{"compound": "SiO₂ layer on the 4H-SiC(112̄0) surface", "system": "C atom (bonded to 3 Si at 1.82 to 1.83 Å; 1.7 Å from the defect's centre; 0.9 Å into the 4H-SiC from the interface) at an O vacancy (charge +1; spin moment 1 μB; 0.6 Å into the amorphous SiO2 from the interface) in a stack", "method": "HSE06", "remark": "one small model of the interface", "ground-state intrinsic atomic orbital (IAO) charge on the carbon atom [e]": -0.87}